We ran LDA (VWN) on L12 Fe3Ga (space group Pm-3m) (+1.5% uniaxial strain along [111]) and found that its D(E) averaged from about 0.2 eV below to about 0.2 eV above EF is 0.627 states/eV per atom, its average electron speed at the Fermi level is 2.552 10⁵ m/s, its spin polarization near EF is 0.21 % and its max. atomic spin moment ms is 2.282 μB. When unstrained Fe3Ga (Fm-3m) is measured, the ordered moment is 2.18 μB (for Fe, 298 K, site D).